Q: What does r2SCAN+SOC give for C14H22N8O12 (No. 2)?
A: The valence-band spin-splitting energy is 0.00 meV, the spin-splitting parameter α of the valence band is 0.00 eV Å, the CB spin splitting is 0.00 meV and the k-linear conduction-band spin-splitting coefficient is 0.00 eV Å.

Task: estimate the HSE result for BaPaBr6 (C2/m).
Answer: theoretical energy band gap 3.22 eV

Q: What does r²SCAN give for Sn8RhY4 (No. 25)?
A: The reflectivity at 450 nm is 50 %, the reflectivity at 550 nm is 53 %, the reflectivity at 633 nm is 53 % and the reflectivity at 650 nm is 53 %.

Q: What does r²SCAN give for TaNpK2O6 (No. 225)?
A: The average electron effective mass is 6.10 mₑ.